1. amorphous SiO2 with a surface OH density of 4.1 nm⁻², Cl atom (in Cl3Nb; bonded to Nb; accepting an H bond from O; Cl-Nb 2.34 Å; one of 2 alike) of the adsorbed product of the step O-H* + O-NbCl4* → (O)2NbCl3* + HCl (earlier: NbCl5 binds at O-H and loses Cl as HCl), surface coverage 0.69 nm⁻²: r²SCAN ΔSCF on r²SCAN+rVV10 geometries (remark: not checked against measurements; one small patch, and a learned potential made the glass; the surface is metastable, as it has a lower form; the product may have lower forms) ΔBE Cl 2p3/2 vs. gaseous NbCl5 reference averaged over 5 Cl atoms bonded to Nb -0.53 eV, initial-state term of the Cl 2p3/2 core-level binding-energy shift relative to Cl with an Nb neighbour in gaseous NbCl5, averaged over 5 such atoms -0.11 eV, chlorine 2p3/2 shift, final-state (screening) part, relative to Cl bonded to Nb in gaseous NbCl5, averaged over 5 such atoms -0.42 eV
2. Si3H8* dissociation into SiH3SiHSiH3* and H* on Si-terminated Mo3Si(110) with 7.4 preadsorbed Br atoms per nm², 1.35 nm² surface supercell: r²SCAN+rVV10//rev-vdW-DF2 (remark: not checked against measurements; it may split as it lands; the layer rearranges into a higher form than its reference, and a lower one may exist) reaction energy at infinite separation of the adsorbed species 0.62 eV
3. the gas-phase dissociative ionization e⁻ + SbH2(NHtBu) → SbH(NHtBu)⁺ + H + 2 e⁻: r²SCAN-D4//ωB97X-D3(BJ) (remark: not checked against measurements) thermodynamic threshold energy at 0 K 9.26 eV
4. ZrF4 (β polymorph), (-111) surface, ligand transfer F* + SiBr4 → Br* + SiFBr3, which hands Br to a top Zr atom (originally bonded to 6 F), surface unit cell of 1.80 nm²: rev-vdW-DF2//r²SCAN+rVV10 (remark: r2SCAN+rVV10 missed its lab check on barriers) intrinsic activation energy (relative to the adsorbed reactant) 0.93 eV, transition-state energy relative to the separated reactants 0.54 eV, reverse barrier height referenced to the adsorbed products 1.13 eV, overall barrier including desorption (largest rise from any state to a later one) 0.93 eV